Simulation summary

PET-MAD-S 1.6 (machine-learned potential) run on Na6CTe in P-6m2 finished: volume = 25 Å³/atom
PET-OMat-S (machine-learned potential) run on GeSi2 in P3m1, -1% uniaxial strain along [0001] finished: lowest optical phonon at the zone centre (negative if imaginary) = 74.01 cm⁻¹
GGA-PBE run on AlBAs2 in R3m, +1.2% uniaxial strain along [1-100] finished: mean transverse strain = -0.215 %
PBE+D3(BJ) run on V2WMoS8 in Pmm2, +1.6% biaxial strain in the (010) plane finished: volume = 17 Å³/atom
SCAN run on BaFeCoAs2 in I-4m2 finished: density of states within about 0.2 eV of the Fermi level = 0.466 states/eV per atom
GGA-PBEsol run on MgCoO2 in Pmc21, -0.75% biaxial strain in the (001) plane finished: volume = 11 Å³/atom
PET-OMat-S (machine-learned potential) run on MgMnSc4Se8 in F-43m finished: bulk modulus = 57 GPa
GGA-PBE run on SrTiO3 in Amm2, -3% uniaxial strain along [001] finished: lattice constant a = 3.964 Å, lattice constant b = 5.609 Å, lattice constant c = 5.444 Å, density = 5.035 g/cm³, mean distance to the nearest neighbour = 2.088 Å, shortest distance from Sr to its first shell of neighbours = 2.691 Å [observed: unstrained SrTiO3 (perovskite, Pm-3m): density 5.12 g/cm³ (from unit-cell volume)]
GGA-PBE run on Ge3N2P2 in Pm, -1% biaxial strain in the (001) plane finished: longest distance from P to its first shell of neighbours = 2.597 Å, strain normal to the (001) plane = 0.995 %
SevenNet-0+D3(BJ) (machine-learned potential) run on LuTaO4 in P2/c finished: formation energy = -3.4 eV/atom
PET-OMat-S (machine-learned potential) run on MgCd3Zn3Se7 in R3m finished: bulk modulus = 48 GPa
MS2 run on cubic thallium(I) iodide in Pm-3m (remark: doubtful) finished: hole mass (harmonic mean over directions) = 0.342 m_e
GGA-PBEsol run on ordered Ge0.5Si0.5O2 in P-6m2 finished: formation energy = -2.2 eV/atom
SevenNet-0 (machine-learned potential) run on MgLi2 in Fd-3m, +2% biaxial strain in the (001) plane finished: lowest optical phonon at the zone centre (negative if imaginary) = -48.08 cm⁻¹
SevenNet-l3i5 (machine-learned potential) run on SrHfCu10 in P6/mmm, -1.5% biaxial strain in the (10-10) plane finished: energy relative to the unstrained cell = 3.302 meV/atom, mean in-plane stress, positive in tension = -2.442 GPa
WC run on InGaAsBi in Pmm2 (remark: doubtful) finished: density of states within about 0.2 eV of the Fermi level = 0.104 states/eV per atom
SevenNet-0 (machine-learned potential) run on WAl2 in P6222, on the lattice of WSi2 finished: shear modulus (Hill average) = 30.51 GPa, Young's modulus (Hill average) = 87.53 GPa, elastic constant C11 = 263.6 GPa, elastic constant C12 = 187.0 GPa, elastic constant C13 = 188.9 GPa, elastic constant C33 = 369.8 GPa
PBE0@PBE run on SnSi2O6 in C2 finished: computed band gap = 6.1 eV
DFT-LDA run on InAl2N3 in P-3m1 finished: volume = 11 Å³/atom
PBEsol+U run on Pb2SnTiO6 in Fm-3m finished: electron effective mass = 0.28 m_e
GGA-PBE run on ordered Ge0.2Si0.8C in I-4m2, +2.4% biaxial strain in the (001) plane, other dimensions held finished: electron effective mass = 0.34 m_e
GGA-PBEsol run on ordered Na2S0.5Se0.5 in P4/mmm, -2% biaxial strain in the (001) plane finished: electron effective mass = 0.25 m_e
GGA-PBEsol run on Ta4C3N in Fmm2 finished: longest distance from N to its first shell of neighbours = 2.268 Å
GGA-PBE run on ilmenite-type magnesium metastannate, at 2.5 GPa finished: computed smallest direct gap = 3.135 eV